Computed values

According to r2SCAN meta-GGA, a Ga atom (bonded to 4 O at 1.83 to 1.91 Å) in amorphous indium-gallium oxide (1:2 In:Ga) (quenched sample no. 2, free of defects) (remark: such values missed their lab check; a learned potential made the glass) has a ⁷¹Ga NMR quadrupolar coupling parameter C_Q of -15.5 MHz and a quadrupolar asymmetry of 0.56.

At the transition-state theory on HSE06-D3(BJ)//r²SCAN+rVV10 with a CCSD(T) cluster correction level, the reaction SiH2Cl2(g) → SiH2Cl* + Cl* (dissociative adsorption) at the two atoms of one dimer (bare Si and bare Si) on otherwise H-covered Si(001)-2×1, with one C atom in the nearest like top site that isn't bonded to the site (2.36 nm² cell) (remark: r2SCAN+rVV10 missed its lab check on barriers) shows a lg(r/s⁻¹) per free surface site, gas → TS, 1 Torr, 400 °C of 2.2, a lg(r/s⁻¹) per free surface site, gas → TS, 1 Torr, 600 °C of 2.1, a lg(r/s⁻¹) per free surface site, gas → TS, 1 Torr, 800 °C of 2.0, a lg(r/s⁻¹) per free surface site, gas → TS, 1 Torr, 1000 °C of 2.0, a log10(k/s⁻¹) from the adsorbed state at 400 °C of 9.6 and a log10(k/s⁻¹) from the adsorbed state at 600 °C of 10.1.

According to r2SCAN meta-GGA, low-density a-InGaZnO$_{4}$ (4.75 g/cm³) with interstitial H (q = +1, hydroxyl, r(O–Ga) = 1.93 Å, r(O–Zn) = 2.18 Å, r(H···O) = 2.16 Å for the next-nearest O) (remark: a learned potential made the glass; this method's wavenumbers just missed their lab check) has a harmonic O–H stretch wavenumber of 3566 cm⁻¹, a r(O–H) of 0.975 angstrom and a Bader charge of H of 0.58 e.

According to rev-vdW-DF2, CH$_{3}$NCHC(CH$_{2}$)OH on Ni-terminated δ-Ni$_{2}$Si(100), axes b < a < c has a ZPE change on adsorption of 0.02 eV, a Bader net charge Q$_{ads}$ of -0.25 e, an adsorption-induced work function shift Δφ for a surface area of 1.05 nm² per adsorbate of -0.55 eV and a highest harmonic vibrational frequency of the adsorbate of 3298 cm⁻¹.

At the B3LYP-D4/C-PCM level, the intermediate in the aqueous oxidation of the Ge-Si bond of GeH-Si at a corner of a ten-atom cage cut from silicon and capped with H, as on a (111) face, with Si elsewhere (a cluster model of SiGe) by H2O2 (3 further explicit waters, etchant at 1 mol/L, multistep oxidation; at this point: with the bond whole) shows a Ge–Si distance to the leaving group of 2.575 angstrom.

According to HISS, a Si$_\text{N}$ center in wurtzite aluminum nitride [P6$_{3}$mc, no. 186] (net magnetization 0 μB (q = +5), 1 μB (q = +4), metastable geometry for q = +4) (remark: the same atoms are lower as another defect; it has rearranged away from the named sites; one charge is never the lowest (negative U); an unsure charge correction) has an offset ΔQ of the potential energy curve minima for charge states +5 and +4 of 7.23 amu^½ Å and a peak atomic displacement for the +5/+4 charge-state pair of 0.95 angstrom.

At the ωB97M-V/SMD//B3LYP-D4 level, the reaction of the HF$_{2}$⁻ anion with Ge(GeH$_{3}$)(SiH$_{3}$)(OH)–SiH$_{3}$ (model compound for SiGe) that cleaves the Ge–Si linkage in water (3 additional explicit water molecules, 1 M etchant, direct pathway without adduct formation) (remark: this method missed its lab check; the change with temperature is unreliable; rough, as its top isn't a saddle; ωB97M-V's barriers for Ge and SiGe are far above those from measured etch rates) shows a Gibbs free energy barrier at 80 °C (largest rise from the reactants or any preceding minimum) of 153.6 kJ mol⁻¹ and a log10(k$_{Eyring}$/s⁻¹) per bond at 80 °C with 1 mol/L etchant of -9.8.

According to r²SCAN+rVV10 on rescaled r²SCAN geometries, a B$_\text{i}$ center in titanium monosilicide [Pnma, no. 62] (in equilibrium with B$_{2}$H$_{6}$ and H$_{2}$ at 1 bar each, compound phases excluded) (remark: not checked against measurements; beyond the dilute limit, so only a formal value) has a log₁₀ c$_{eq}$ (dissolved B atoms per host atom, T = 800 °C) of -0.9.

According to r²SCAN+rVV10, the Mo(CO)₆ adsorption complex on an amorphous SiO₂ surface carrying Si-CH₃ groups (4.1 groups/nm²) (molecularly adsorbed at 0.69 per nm²) (remark: one small patch, and a learned potential made the glass) has a d$_{min}$(O_ads···Si_surf), nonbonded of 3.50 angstrom and a largest adsorption-induced change in Mo-C bond length of 0.011 angstrom.

At the r²SCAN ΔSCF on r²SCAN+rVV10 geometries level, an N atom (in C4H10N; bonded to 2 C, and to Si and Ti of the surface) of reacted Ta(NtBu)(NEt2)3 (split into C12H29N3Ta (on Si and Ti) and C4H10N (on Si and Ti)) on pristine C54 TiSi$_{2}$(001) (0.64 nm⁻² coverage) (remark: not checked against measurements; the thin slab distorts; the surface is metastable, as it has a lower form; other products may be lower) shows a core-level N 1s binding-energy shift (relative to N bonded to 2 C and Ta in gaseous Ta(NtBu)(NEt2)3, after adding the adsorbate-free surface's work function) of -0.50 eV, an initial-state part of the N 1s shift (relative to N bonded to 2 C and Ta in gaseous Ta(NtBu)(NEt2)3, after adding the adsorbate-free surface's work function) of 1.45 eV and a final-state (screening) part of the N 1s shift (relative to N bonded to 2 C and Ta in gaseous Ta(NtBu)(NEt2)3, after adding the adsorbate-free surface's work function) of -1.95 eV.

At the r²SCAN+rVV10 level, (Gd, Ta) co-doped monoclinic HfO$_{2}$ (P21/c) with 6.25% Gd and 6.25% Ta on the cation sites (zero pressure, one Hf$_{28}$Gd$_{2}$Ta$_{2}$O$_{64}$ SQS) (remark: not checked against measurements) shows a relative energy (polar Pca2_1 phase = 0) of -33.9 meV per formula unit.

At the scalar-relativistic PBE0 level, a two-atom system of uncharged As and Te in free space (lowest-lying state found, unrestricted orbitals) (remark: unlike r2SCAN's) shows a twice the total spin projection (2S_z) at 0.7 Å of 1.

At the RPBE on rescaled PBEsol geometries level, a free-standing [111] NW (diameter 0.44 nm) of platinum [Fm-3m, no. 225] (7-atom repeat unit) (remark: not checked against measurements) shows an energy per atom relative to the bulk crystal at 0 K of 1.627 eV per atom and an excess energy per unit nominal surface area at 0 K of 1.86 J/m^2.

According to ωB97X-D3(BJ), the product complex of the gas-phase silylation MoO2(acac)2 + Si2H6 → MoO2(SiH3)(acac) + SiH3OC(CH3)(CHC(CH3)(O)) (singlet; acac: acetylacetonate) has a ΔS(298 K, 1 bar) relative to separated reactants of -152.1 J/(mol K) and a Hirshfeld group charge Q of the atoms originating from the first reactant of 0.03 e.

At the ωB97X-D3(BJ) level, the initial complex formed between TaBr$_{5}$ and N$_{2}$H$_{4}$ in the gas phase before protolytic cleavage to Ta(NH$_{2}$NH)Br$_{4}$ and HBr (spin multiplicity 1) shows a ΔS(298 K, 1 bar) relative to separated reactants of -147.5 J/(mol K) and a Hirshfeld group charge Q of the atoms originating from the first reactant of -0.21 e.

According to r²SCAN+rVV10, Gd-doped wurtzite AlN with Gd on 8.33% of cation sites ((0001) film, -1% epitaxial strain, one Al$_{44}$Gd$_{4}$N$_{48}$ SQS supercell) (remark: not checked against measurements) has a static dielectric tensor component ε$_{11}$ = ε$_{22}$ at constant strain (3 ∥ c) of 8.43 and an ε$_{33}$^S (static) of 10.08.